Computed values

- In$_2$CuLiTe$_3$Se (space group Cm, monoclinic): PBEsol+U (remark: doubtful: it includes the strain energy of another functional's geometry) energy relative to the composition-weighted average of LiCuIn$_2$Te$_4$ and LiCuIn$_2$Se$_4$ in their I-42m forms 5.382 meV per atom
- Zr$_2$O (space group P-3m1, trigonal): PBEsol formation enthalpy -1.9 eV/atom
- MnFr$_2$I$_2$Cl$_4$ (space group I4/mmm, tetragonal), (001) in-plane biaxial strain of +1%: HSE06 largest atomic spin magnetic moment 3.734 Bohr magnetons, elastic strain energy -37.80 meV per atom, mean in-plane normal stress in the tension-positive convention 0.267 GPa
- MgCaC$_3$ (space group Pmn2$_1$, orthorhombic): PBEsol average electron effective mass 0.58 m_0
- SOCl$_2$ (space group P2$_1$/m, monoclinic), under an applied pressure of 2 GPa: HSE06+D3(BJ) lowest zone-center optical phonon frequency (negative if imaginary) 54.27 1/cm
- In4N2PAs (space group Pmm2): r2SCAN mean atomic volume 21 Å³/atom
- NaRb$_2$CsF$_4$ (space group Imm2, orthorhombic): PBE0 computed bandgap energy 7.7 eV
- ZrHfO$_4$ (space group Pmmn, orthorhombic), [010]–[100] shear strain: +1.5%: PET-MAD-S 1.6+D3(BJ) (machine-learned potential) elastic strain energy 1.419 meV per atom, τ 2.692 GPa